HSE06 run on orthorhombic ZrTiNb4Cd2 in Pmmm, superlattice with a 2 + 2 repeat finished: energy of formation = 0.1 eV/atom
r²SCAN run on monoclinic TiGeO4 in P21, superlattice with a 4 + 4 repeat finished: density = 3.024 g/cm³, mean distance to the nearest neighbour = 1.772 Å, lattice constant a = 5.159 Å, lattice constant b = 5.379 Å, lattice constant c = 14.60 Å, β of the conventional cell = 90.16 °
r²SCAN+D3(BJ) run on orthorhombic AgAuF4 in Pmmn, superlattice with a 2 + 2 repeat finished: density = 7.171 g/cm³, mean distance to the nearest neighbour = 2.116 Å, lattice constant a = 3.428 Å, lattice constant b = 4.561 Å, lattice constant c = 11.28 Å, mean distance from Au to its 4 nearest neighbours = 2.099 Å
PBEsol run on Ti2SnC MAX phase finished: energy of formation = -0.8 eV/atom